{"compound": "As3Hf2Mg2Pt4Sb", "space_group": "C2, #5", "method": "PET-OMAD-S (machine-learned potential)", "transverse speed of sound in a polycrystal [km/s]": 1.849, "elastic Debye temperature [K]": 230.0}
{"compound": "Ag5CuO8Zn", "space_group": "Immm, #71", "method": "MACE-MPA-0 (machine-learned potential)", "transverse speed of sound in a polycrystal [km/s]": 1.733, "elastic Debye temperature [K]": 234.8}
{"compound": "Ba4SrCaO6", "space_group": "C2/m", "method": "MACE-MPA-0 (machine-learned potential)", "transverse speed of sound in a polycrystal [km/s]": 2.723, "elastic Debye temperature [K]": 333.1}
{"compound": "AuCo8", "space_group": "I4/mmm, #139", "method": "r2SCAN", "transverse speed of sound in a polycrystal [km/s]": 2.906, "elastic Debye temperature [K]": 427.5}
{"compound": "Br6K5Rb", "space_group": "Cm, #8", "method": "PET-OMAD-S+D3(BJ) (machine-learned potential)", "transverse speed of sound in a polycrystal [km/s]": 1.546, "elastic Debye temperature [K]": 159.5}
{"compound": "Mn2Hf2ZrS8", "space_group": "C2", "method": "PET-OMat-S (machine-learned potential)", "transverse speed of sound in a polycrystal [km/s]": 2.208, "elastic Debye temperature [K]": 264.2}
{"compound": "Au3LaPt", "space_group": "Imm2, #44", "method": "PBEsol", "transverse speed of sound in a polycrystal [km/s]": 1.117, "elastic Debye temperature [K]": 138.3}
{"compound": "Ag2O6TeZn2", "space_group": "C2/m, #12", "method": "PBEsol", "transverse speed of sound in a polycrystal [km/s]": 2.012, "elastic Debye temperature [K]": 280.4}
{"compound": "Al4CoCu6Ni", "space_group": "C2/m, #12", "method": "EAM (force field)", "transverse speed of sound in a polycrystal [km/s]": 2.012, "elastic Debye temperature [K]": 284.2}
{"compound": "Ga4InN6Sc", "space_group": "Pmm2, #25", "method": "MACE-MPA-0 (machine-learned potential)", "transverse speed of sound in a polycrystal [km/s]": 3.487, "elastic Debye temperature [K]": 495.5}
{"compound": "Cr6MoTi4W", "space_group": "I4/mmm, #139", "method": "MACE-MPA-0 (machine-learned potential)", "transverse speed of sound in a polycrystal [km/s]": 2.638, "elastic Debye temperature [K]": 366.5}
{"compound": "Ca4Po3Te", "space_group": "Pm-3m, #221", "method": "PET-MAD-S 1.6 (machine-learned potential)", "transverse speed of sound in a polycrystal [km/s]": 2.158, "elastic Debye temperature [K]": 219.4}
{"compound": "Zn3CdGa2N2O4", "space_group": "P1", "method": "SevenNet-l3i5 (machine-learned potential)", "transverse speed of sound in a polycrystal [km/s]": 2.905, "elastic Debye temperature [K]": 414.2}
{"compound": "HfO2TiZr2", "space_group": "Pm, #6", "method": "r2SCAN", "transverse speed of sound in a polycrystal [km/s]": 3.574, "elastic Debye temperature [K]": 480.1}
{"compound": "AsO8Sc2V", "space_group": "I-4m2, #119", "method": "PET-MAD-S 1.6 (machine-learned potential)", "transverse speed of sound in a polycrystal [km/s]": 3.946, "elastic Debye temperature [K]": 580.0}
{"compound": "In2MoO8W", "space_group": "P-1, #2", "method": "SevenNet-0 (machine-learned potential)", "transverse speed of sound in a polycrystal [km/s]": 2.946, "elastic Debye temperature [K]": 421.6}